At the DFT-PBE level, the tin lead selenide SnPb3Se4 in Pm-3m shows an E_f of -0.53 eV per atom.
According to DFT-PBE, YLuSi2O7 in C2 has an E_f of -3.27 eV per atom.
According to DFT-PBEsol, ilmenite sodium metaantimonate has an E_f of -1.73 eV per atom.
At the SevenNet-0 (machine-learned potential) level, HfNi2Sb in P63/mmc shows an E_f of -0.54 eV per atom.